Simulation summary

At the HSE06//r²SCAN+rVV10 level, the reaction NH2(surface) + HF(g) → F(surface) + NH3(g) on AlN(0001) (initially 0.75 ML NH2 + 0.25 ML NH3 filling the Al top sites) with 3.0 F atoms per nm² in place of NH2 (1.00 nm² supercell) (remark: not checked against measurements; the polar slab has an unscreened field) shows a mean ΔE_rxn from zero up to this coverage of -1.68 eV and a mean energy change of the reaction on going from 1.0 nm⁻² to this coverage of -1.64 eV.
According to rev-vdW-DF2//r²SCAN+rVV10, the reaction 2 N(surface) + 3/2 O2(g) → 3 O(surface) + N2(g) on rearranged form of bare β-Si3N4(0001), after replacing 2 N by 3 O at 2.0 places per nm² (1.50 nm² supercell) (remark: not checked against measurements; a rebuilt layer, which a real surface needn't reach; its edge-sharing tetrahedra may be unusually reactive) has a mean ΔE_rxn from zero up to this coverage of -10.83 eV.
At the HSE06//r²SCAN+rVV10 level, the reaction O(surface) + F2(g) → 2 F(surface) + 1/2 O2(g) on MgO(111) (fluorinated, initial bridging F: 13.1 nm⁻², O replaced: 2.2 nm⁻², 2 F added per O removed) (0.92 nm² supercell) (remark: not checked against measurements; a rebuilt layer, which a real surface needn't reach) shows a mean ΔE_rxn from zero up to this coverage of -4.04 eV.
According to rev-vdW-DF2//r²SCAN+rVV10, the reaction Cl(g) → Cl(surface) on initially bare Cu(100), after adsorbing 1.0 Cl per nm² (1.01 nm² cell) (remark: r2SCAN+rVV10 missed its lab check) has a mean ΔE_rxn from zero up to this coverage of -3.49 eV.
According to r²SCAN+rVV10, the reaction 1/2 H2(g) → H(surface) on H/Rh(111) with 12.1 H atoms nm⁻² adsorbed on the originally clean surface (0.75 nm² supercell) (remark: this method missed its lab check; its electronic state is in doubt; r2SCAN+rVV10's magnetism here may be an artefact) has a mean ΔE_rxn from zero up to this coverage of -0.61 eV and a mean energy change of the reaction on going from 8.0 nm⁻² to this coverage of -0.58 eV.
According to RPBE//r²SCAN+rVV10, the reaction 1/2 H2(g) → H(surface) on initially bare NiSi(010), in the setting Pnma, whose b is the shortest axis, after adsorbing 3.5 H per nm² (1.13 nm² cell) (remark: not checked against measurements; the starting surface has a lower form) has a mean ΔE_rxn from zero up to this coverage of -0.44 eV and a mean energy change of the reaction on going from 0.9 nm⁻² to this coverage of -0.43 eV.
At the r²SCAN+rVV10 level, the reaction Br(g) → Br(surface) on initially bare Au(100), after adsorbing 17.8 Br per nm² (1.34 nm² cell) (remark: this method missed its lab check; a rebuilt layer, which a real surface needn't reach) shows a mean ΔE_rxn from zero up to this coverage of -1.90 eV.
According to r²SCAN+rVV10, the reaction 1/2 F2(g) → F(surface) on F/Mo(110) with 1.2 F atoms nm⁻² adsorbed on the originally clean surface (0.84 nm² supercell) (remark: this method missed its lab check) has a mean ΔE_rxn from zero up to this coverage of -4.30 eV.
At the RPBE//r²SCAN+rVV10 level, the reaction Br(g) → Br(surface) on initially bare Pt(111), after adsorbing 11.2 Br per nm² (0.80 nm² cell) (remark: r2SCAN+rVV10 missed its lab check; a rebuilt layer, which a real surface needn't reach; r2SCAN+rVV10's magnetism here may be an artefact) shows a mean ΔE_rxn from zero up to this coverage of -1.65 eV.
According to r²SCAN+rVV10, the reaction H(surface) + HF(g) → F(surface) + H2(g) on Si0.5Ge0.5(100)-(2×1), with one H on each dimer atom, after replacing 4.9 H per nm² by F (1.23 nm² cell) (remark: this method missed its lab check on metals; a rebuilt layer, which a real surface needn't reach; one random arrangement of the alloy) has a mean ΔE_rxn from zero up to this coverage of -0.85 eV and a mean energy change of the reaction on going from 3.3 nm⁻² to this coverage of -0.48 eV.
According to rev-vdW-DF2//r²SCAN+rVV10, the reaction 1/2 Cl2(g) → Cl(surface) on Cl/Al(111) with 10.9 Cl atoms nm⁻² adsorbed on the originally clean surface (0.83 nm² supercell) (remark: r2SCAN+rVV10 missed its lab check; a rebuilt layer, which a real surface needn't reach) has a mean ΔE_rxn from zero up to this coverage of -2.20 eV and a mean energy change of the reaction on going from 7.3 nm⁻² to this coverage of -2.18 eV.
At the r²SCAN+rVV10 level, the reaction O(surface) + Cl2(g) → 2 Cl(surface) + 1/2 O2(g) on initially pristine α-quartz SiO2(0001) siloxane surface in which 2.8 oxygen atoms per nm² have each been exchanged for 2 Cl (1.44 nm² supercell) (remark: not checked against measurements; a rebuilt layer, which a real surface needn't reach) shows a mean ΔE_rxn from zero up to this coverage of 0.77 eV.